threefold F beside Ti in HfO2 at Δμ(O) = −4.5 eV | VASP (PBEsol, Makov-Payne) (remark: Fermi level 2 eV below the conduction edge) | formation energy: -1.84 eV